First-principles data

[LDA] indium-doped HfO2, monoclinic P21/c polymorph, 6.25% cation-site substitution, 1.56% of O sites vacant as compensation, ε_xx = ε_yy = 0% referred to the polar phase's (111) plane, this phase's own lowest-energy orientation, one SQS realization, Hf30In2O63 (remark: not checked against measurements; the monoclinic phase is strongly distorted): energy relative to the polar orthorhombic Pca2_1 film = 50.2 meV per formula unit
[HSE06 on r²SCAN geometries] amorphous In-Ga-O with In:Ga = 3:1, O atom (bonded to 4 In; 3.76 Å from the defect) at interstitial H (charge -1; as H on metal; nearest metals Ga at 1.6 Å, In at 2.3 Å, In at 3.0 Å, Ga at 3.4 Å and In at 3.5 Å) (remark: such values missed their lab check; a learned potential made the glass; usually not the lowest form at this charge; includes a lasting rearrangement of the glass): electric quadrupole coupling constant C_Q of the O-17 nucleus = -3.10 MHz